Computed values

At the PET-OMat-S (machine-learned potential) level, a neutral La vacancy in La2Ni3P4 in P-4m2 (36-atom cell, from the pure elements) shows a formation energy of 4.59 eV. According to PBEsol, neutral titanium on the tantalum site in C4NbTa2Ti in P4/mmm (32-atom cell, from the pure elements) has a formation energy of -0.56 eV. According to r²SCAN, a neutral rhodium vacancy in Mg3Pt2Rh in P-3m1 (48-atom cell, from the pure elements) has a formation energy of 0.99 eV. According to PBEsol, a neutral Se vacancy in YInSe3 in R-3 (30-atom cell, from the pure elements) has a formation energy of 2.13 eV.